Simulation summary

| Compound | Functional | Remark | Activation energy from the adsorbed reactant [eV] |
|---|---|---|---|
| reaction [CH3][N]1[SiH]2[N]([CH3])[C]12[CH3]* → cyclo[C(CH3)N(CH3)SiHN(CH3)]* on Ir(111) | rev-vdW-DF2 | this method missed its lab check; a pose with a barely broken bond is lower; it probably has a faster way to split; further bonds break past the saddle | 0.34 |
| the reaction Al(N(CH3)3)* → Al* + N(CH3)3* on Mo(110) | r²SCAN+rVV10//rev-vdW-DF2 | the same calculation in rev-vdW-DF2 missed its lab check | 1.09 |